Simulation summary

According to r2SCAN+rVV10, a gain peak (mostly the bend of OH bonded to Si) in the infrared difference spectrum (after less before, reacting groups only, field normal to the surface, 20 cm-1 line width) of the step O-H* + SiMe3Cl → O-SiMe3* + HCl on amorphous SiO$_2$ with 4.1 OH/nm² (1.5 nm² cell) (remark: not checked against measurements; one small patch, and a learned potential made the glass; the product may have lower forms) has an IR intensity gain per cell, expressed as a single line of equal peak height of 48 km/mol. At the r2SCAN+rVV10 level, a gain peak (mostly the scissor of NH2 bonded to Si) in the infrared difference spectrum (after less before, reacting groups only, field normal to the surface, 20 cm-1 line width) of the step NH3(g) → NH2* + H* (at the two atoms of one dimer (bare Si and bare Si)) on clean Si(001)-2×1 (2.4 nm² cell) (remark: not checked against measurements; this method's intensities are noisy on Si and Ge, and weak ones by twofold or more; the product may have lower forms) shows an IR intensity gain per cell, expressed as a single line of equal peak height of 57 km/mol. At the r2SCAN+rVV10 level, a gain peak (mostly the symmetric N-H stretch of weakly hydrogen-bonded NH2 bonded to Si) in the infrared difference spectrum (after less before, reacting groups only, field normal to the surface, 20 cm-1 line width) of the step N-H* + SiMe3Cl → N-SiMe2Cl* + CH4 on β-phase Si$_3$N$_4$ (0001) surface with areal densities of 6.0 NH$_2$/nm² and 6.0 NH/nm² (1.5 nm² cell) (remark: not checked against measurements; the product may have lower forms) shows an IR intensity gain per cell, expressed as a single line of equal peak height of 5.6 km/mol. At the r2SCAN+rVV10 level, a gain peak (mostly the C-H stretch of CH3 bonded to N; the higher in wavenumber of 2 such) in the infrared difference spectrum (after less before, reacting groups only, field normal to the surface, 20 cm-1 line width) of the step Ge-H* + SiMe3(NMe2) → Ge-NMe2* + SiHMe3 on Ge(100)-(2×1) with the dangling bond of each dimer atom saturated by H (1.3 nm² cell) (remark: not checked against measurements; this method's intensities are noisy on Si and Ge, and weak ones by twofold or more; the product may have lower forms) shows an IR intensity gain per cell, expressed as a single line of equal peak height of 24 km/mol. At the r2SCAN+rVV10 level, a gain peak (mostly the antisymmetric deformation of CH3 bonded to Si; the higher in wavenumber of 2 such) in the infrared difference spectrum (after less before, reacting groups only, field normal to the surface, 20 cm-1 line width) of the step SiMe3(NMe2) → SiMe3* + NMe2* on α-Al$_2$O$_3$(0001) surface without adsorbates (1.4 nm² cell) (remark: not checked against measurements; the product may have lower forms) shows an IR intensity gain per cell, expressed as a single line of equal peak height of 9.8 km/mol. According to r2SCAN+rVV10, a gain peak (mostly the bend of NH bonded to Al and N) in the infrared difference spectrum (after less before, reacting groups only, field normal to the surface, 20 cm-1 line width) of the step N2H4(g) → N2H3* + H* (at two bonded surface atoms (bare Al and bare N)) on clean AlN(10-10) (1.2 nm² cell) (remark: not checked against measurements; the product may have lower forms) has an IR intensity gain per cell, expressed as a single line of equal peak height of 1.9 km/mol. At the r2SCAN+rVV10 level, a gain peak (mostly the umbrella of CH3 bonded to Si) in the infrared difference spectrum (after less before, reacting groups only, field normal to the surface, 20 cm-1 line width) of the step O-H* + SiMe3(NMe2) → O-SiMe3* + HNMe2 on hydroxylated monoclinic HfO2(-111), with 2.3 terminal OH and 2.3 bridging OH per nm² (1.3 nm² cell) (remark: not checked against measurements; the product may have lower forms) shows an IR intensity gain per cell, expressed as a single line of equal peak height of 12 km/mol.